Simulation summary

At the transition-state theory on r2SCAN+rVV10 (no better than guessing on published processes) level, the initial uptake of Mo(CO)6 after the inhibitor CF3COOH (100 Pa; a layer with a one-molecule gap in each cell wherever it stays) on pristine Mo(110) compared with an amorphous Si3N4 surface carrying 4.3 NH2 and 4.3 NH groups per nm² (at 10 Pa precursor) (remark: this method missed its lab check on sticking probabilities; first steps on ideal surfaces, not a film's selectivity; one patch of a glass that a learned potential made; the slab has a lower form; this approach missed its lab check on selectivity; uptake on Mo(110) is rough; uptake on Si3N4 may be too high) shows a log10[uptake rate on Mo(110) / uptake rate on Si3N4] at 150 °C of 6.9, a log10[uptake rate on Mo(110) / uptake rate on Si3N4] at 250 °C of 6.0 and a log10[uptake rate on Mo(110) / uptake rate on Si3N4] at 350 °C of 5.1.